Calculated properties

ordered Sr0.75Ca0.25O3 (C2) | DFT-HSE06 | ΔH_mix relative to SrO3 (Aea2) and CaO3 (Aea2) 1.467 meV/atom